Computed values

We ran r2SCAN ΔSCF on r2SCAN+rVV10 geometries on a Ti atom (bonded to 4 I, and to 2 Si and 2 Ti of the surface) of intact adsorbed TiI4 on bare C54-TiSi2(001) (coverage 0.64 per nm²) (remark: not checked against measurements; the thin slab distorts; the surface is metastable, as it has a lower form; partly dissociated, with a bond stretched by over 18%; less sure for a transition metal in a compound) and found that its core-level Ti 2p3/2 binding-energy shift (relative to Ti bonded to 4 I in gaseous titanium tetraiodide, after adding the adsorbate-free surface's work function) is -5.09 eV, its initial-state part of the Ti 2p3/2 shift (relative to Ti bonded to 4 I in gaseous titanium tetraiodide, after adding the adsorbate-free surface's work function) is -2.45 eV and its final-state (screening) part of the Ti 2p3/2 shift (relative to Ti bonded to 4 I in gaseous titanium tetraiodide, after adding the adsorbate-free surface's work function) is -2.64 eV.